r²SCAN with HSE06 band edges predicts that a substitutional beryllium impurity at the boron site (Be<sub>B</sub>) in LuBi(BO<sub>3</sub>)<sub>2</sub> (R-3, No. 148) (under the most favorable growth conditions for the defect) has a formation energy (E<sub>F</sub> = E<sub>g</sub>/2) of 0.07 eV.
r²SCAN with HSE06 band edges predicts that La vacancy in beta-La2WO6 (P212121) (site 4a at 0.24 0.05 0.17, in the growth that favours it most) (remark: further charges may be stable) has a formation energy (E<sub>F</sub> = E<sub>g</sub>/2) of 1.51 eV.
DFT-HSE06 gives interstitial oxygen diffusion in wurtzite GaN (neutral charge state) a migration energy for two-dimensional diffusion in the (0 0 1) plane of 2.19 eV.
r²SCAN with HSE06 band edges predicts that antisite tellurium on the silver sublattice (Te<sub>Ag</sub>) in Ag<sub>2</sub>TeS<sub>3</sub> (Cc, No. 9) (site 4a: 0.0 0.28 0.46) (remark: further charges may be stable) has a (3+/+) defect level above the top of the valence band of 0.27 eV, a (3+/+) defect level below the bottom of the conduction band of 2.00 eV, a (+/-) defect level above the top of the valence band of 1.06 eV and a (+/-) defect level below the bottom of the conduction band of 1.21 eV.